Simulation summary

[GAM] gamma-InSe in R3m, Ni substituting for In (site 2 of 2), 1 in 14 (remark: doubtful): total magnetic moment per cell = 1 μ_B
[DFT-HSE06] RbVBr3 (rubidium vanadium bromide) in P63/mmc, (10-10)-oriented surface, 6.3 Å film: maximum site-projected spin moment = 2.676 μ_B
[SOGGA11] Ti4NbCN4 in R3m, neutral N vacancy (site 4 of 4), 40-atom cell, from the pure elements (remark: doubtful: it includes the strain energy of another functional's geometry): ΔE_f = 2.06 eV
[PET-OMat-S (machine-learned potential)] Ba-Au-Ga compound BaAuGa2 in R-3m: cell volume per atom = 26.1 Å³/atom
[DFT (LDA)] Nb-Mo compound NbMo4 in Fmmm, (010)-oriented surface, 6.7 Å film (remark: doubtful: it includes the strain energy of another functional's geometry): γ_surf = 3.30 J/m^2
[DFT-HSE06] chalcopyrite CuGaS2 in I-42d, Ti substituting for Ga, 6.25% Ti: computed largest spacing between adjacent energy levels near the Fermi level = 2.112 eV, computed occupied-unoccupied gap = 2.112 eV, total magnetic moment per cell = 1 μ_B, maximum site-projected spin moment = 0.830 μ_B [expt.: undoped CuGaS2 (chalcopyrite, I-42d): band gap = 2.4 eV (300 K)]
[DFT-r2SCAN] ordered Ga0.75Al0.25Sb in Amm2, neutral antimony vacancy defect (next to 2 Al and 2 Ga), 32-atom cell: computed occupied-unoccupied gap = 0.000 eV
[DFT-HSE06] Ta-Cu-Ga compound Ta4CuGa in P4/mcc, neutral copper on the gallium site, 24-atom cell: average DOS within approximately ±0.4 eV of the Fermi level = 0.561 states/eV per atom